Calculated properties

Zr3NbCu2 in P4/mmm | r2SCAN (remark: elastically unstable) | density ρ: 7.42 g cm⁻³
PuCm<sub>2</sub>O<sub>6</sub> in P-3m1, trigonal | r2SCAN+U | calculated band gap with SOC: 0.00 eV
Lu5Ru2O12 in C2/m | r2SCAN | total magnetic moment per atom: 0.00 Bohr magnetons per atom
FeK<sub>2</sub>O<sub>4</sub> in Pnma, orthorhombic | r2SCAN+U | heat of formation: -1.40 eV per atom; vs experimental value: formation enthalpy -1027 kJ/mol, or -1.521 eV/atom
KNdGeS4 in P21 | r2SCAN+rVV10 | average volume of potassium atoms by Bader partitioning: 21.6 Å3 | average volume of neodymium atoms by Bader partitioning: 19.0 Å3 | average volume of germanium atoms by Bader partitioning: 12.1 Å3 | average volume of sulfur atoms by Bader partitioning: 31.8 Å3
Cu7Si2 in P-3m1 | r2SCAN | volume-normalized absorption cross section of a small nanosphere in water (400–700 nm): 20 μm²/μm³ | volume-normalized absorption cross section of a small nanosphere in water (700–1350 nm): 4.1 μm²/μm³
MnCo in Imma | r2SCAN | saturation magnetic polarisation J<sub>s</sub>: 2.47 T | spin polarization at E<sub>F</sub>: -34 %
ThAgFrTe<sub>3</sub> in Cmcm, orthorhombic | r2SCAN+rVV10 | formation energy relative to the convex hull: 0.0 meV atom⁻¹ | density ρ: 6.94 g cm⁻³ | formation enthalpy with spin-orbit coupling: -1.188 eV per atom
La2NICl2 in C2/m | r2SCAN+rVV10 shifted to the HSE06 gap | optical absorption edge at 1 μm⁻¹ (direct transitions only): 3.28 eV | calculated blueshift of the absorption onset from the bandgap: 0.30 eV | optical absorption edge at 10 μm⁻¹ (direct transitions only): 4.03 eV | coefficient of direct absorption for 589 nm light: 0.00 per μm | η<sub>max</sub> of an ideal 0.5 μm thick solar cell (direct transitions only): 2.2 %
InScCa<sub>2</sub>O<sub>5</sub> in Cmc2<sub>1</sub>, orthorhombic | HSE06 | calculated bandgap energy: 4.31 eV
ZrRb<sub>3</sub>F<sub>7</sub> in Cm, monoclinic | r2SCAN | calculated bandgap energy: 6.81 eV
4H-CdBr<sub>2</sub> | r2SCAN+rVV10 | electric field gradient V<sub>zz</sub> at Cd: 0.75 ×10²¹ V/m² | (V<sub>xx</sub> − V<sub>yy</sub>)/V<sub>zz</sub> at the Cd site: 0.00
ThCs<sub>2</sub>BrCl<sub>5</sub> in I4mm, tetragonal | r2SCAN+rVV10 | electric field gradient V<sub>zz</sub> at Cs: -1.17 ×10²¹ V/m² | (V<sub>xx</sub> − V<sub>yy</sub>)/V<sub>zz</sub> at the Cs site: 0.09 | magnitude of C<sub>Q</sub>(Cs): 0.097 MHz | Cs NQR frequency ν<sub>NQR</sub> (highest line): 0.021 MHz | electric field gradient V<sub>zz</sub> at Th: 5.82 ×10²¹ V/m² | (V<sub>xx</sub> − V<sub>yy</sub>)/V<sub>zz</sub> at the Th site: 0.00
AlGaV<sub>4</sub> in Cmmm, orthorhombic | r2SCAN (remark: With all its spins parallel, the crystal lies 9.7 meV per spin above this order in r2SCAN, which is far less than in the model. So its spins don't follow the model, and none of these values can be relied on) | θ<sub>CW</sub>: -421 K
Al<sub>3</sub>ZnPd<sub>4</sub> in R-3m, rhombohedral | r2SCAN | spectral width of the indefinite-permittivity range: 0.00 eV | mean imaginary part of the interband dielectric function from 800 to 2500 nm: 4.2
NiSc7I12 in R-3 | r2SCAN+rVV10 | V/N: 32.0 Å3/atom
CuAg<sub>5</sub>Cl<sub>8</sub> in I-4, tetragonal | r2SCAN+rVV10 | saturation magnetic polarisation J<sub>s</sub>: 0.064 T | spin polarization at E<sub>F</sub>: -25 %
Al<sub>3</sub>Ca<sub>2</sub>Si in R-3m, rhombohedral | r2SCAN | orbital-resolved DOS at E<sub>F</sub> for Ca 3d (eV⁻¹ per Ca atom): 0.35 | orbital-resolved DOS at E<sub>F</sub> for Al 3p (eV⁻¹ per Al atom): 0.30 | orbital-resolved DOS at E<sub>F</sub> for Si 3p (eV⁻¹ per Si atom): 0.31
Na3Sc3RuO8 in R-3m | r2SCAN | separation of the two highest valence bands in the VBM spin channel: 0.59 eV
Y2Pt6Si in C2/m | r2SCAN | 44 component of the elastic stiffness tensor in Voigt notation: 35.6 GPa | 55 component of the elastic stiffness tensor in Voigt notation: 37.6 GPa | 66 component of the elastic stiffness tensor in Voigt notation: 88.3 GPa | 15 component of the elastic stiffness tensor in Voigt notation: 12.5 GPa | 25 component of the elastic stiffness tensor in Voigt notation: -3.9 GPa | 35 component of the elastic stiffness tensor in Voigt notation: 13.0 GPa
C5H10Cl2CuN4 in P-1 | r2SCAN+rVV10 | 44 component of the elastic stiffness tensor in Voigt notation: 9.1 GPa | 55 component of the elastic stiffness tensor in Voigt notation: 7.4 GPa | 66 component of the elastic stiffness tensor in Voigt notation: 7.2 GPa | 14 component of the elastic stiffness tensor in Voigt notation: 0.0 GPa | 15 component of the elastic stiffness tensor in Voigt notation: 0.4 GPa | 16 component of the elastic stiffness tensor in Voigt notation: 1.4 GPa
Al<sub>9</sub>Ir<sub>2</sub>Ba in P6/mmm, hexagonal | r2SCAN (remark: metallic, and in good metals electrons carry most of the heat) | bulk/shear modulus ratio: 1.53 | P-wave velocity V<sub>P</sub>: 5.67 km/s | S-wave velocity V<sub>S</sub>: 3.35 km/s | average acoustic velocity: 3.71 km/s | T<sub>D</sub>: 411 K | glass limit of κ<sub>lat</sub>: 0.95 W/mK
BiSn<sub>4</sub>Pd<sub>15</sub> in P4/mmm, tetragonal | r2SCAN | volume-normalized absorption cross section of a small nanosphere in water (400–700 nm): 13 μm²/μm³ | volume-normalized absorption cross section of a small nanosphere in water (700–1350 nm): 2.6 μm²/μm³
SnCuIrTi in F-43m, cubic | r2SCAN with spin–orbit coupling | spin splitting ΔE<sub>VB</sub>: 0.00 meV | CB spin splitting: 27 meV | coefficient α of the linear-in-k spin splitting in the conduction band: 0.16 eV Å